DFT results

We ran r2SCAN on CaGeWO6 (P-31c) and found that its electrons per atom (filled shells, Ge 4s) is 0.6, its band centre from the valence band top (filled shells, Ge 4s) is -6.78 eV, its electrons per atom (filled shells, Ge 4p) is 0.9, its band centre from the valence band top (filled shells, Ge 4p) is -4.19 eV, its electrons per atom (filled shells, W 5d) is 3.0 and its band centre from the valence band top (filled shells, W 5d) is -3.86 eV. We ran r2SCAN on β-Y2NCl3 and found that its electron mass (along b) is 1.0 m_e, its electron mass (at 9° from a) is 1.7 m_e and its electron mass (at 9° from the normal to the ab plane) is 6.8 m_e. We ran r2SCAN+rVV10 on C26H22Ag2F14O4S2 (P-1, #2) and found that its formation energy is -0.6 eV/atom. We ran r2SCAN on HfCu2Si2 (I4/mmm, #139) and found that its states at Fermi level with spin-orbit coupling is 0.20 per eV per atom and its cohesive energy with spin-orbit coupling is 5.01 eV/atom. When C20H8F12N2O8Ru2 (P-1, #2) is calculated with r2SCAN+rVV10, the shear modulus is 5.9 GPa, the Young's modulus is 15.6 GPa, the Poisson ratio is 0.31, the density is 2.31 g/cm³, the hydrostatic bulk modulus is 12.8 GPa and the universal anisotropy index is 5.1. Experiment gives CuAl (C2/m) a formation enthalpy of -9.8 kcal/mol (298 K). When CuAl (Pnma, #62) is calculated with r2SCAN, the formation energy is -0.2 eV/atom. We ran r2SCAN on Zr4C2P (Cmcm, #63) and found that its field gradient Vzz (C) is -0.61 ×10²¹ V/m², its field gradient's asymmetry (C) is 0.42, its field gradient Vzz (P) is -3.32 ×10²¹ V/m² and its field gradient's asymmetry (P) is 0.98. We ran r2SCAN+rVV10 on WMoSe2S2 (P-6m2, #187) and found that its distance to the next valence band is 0.44 eV.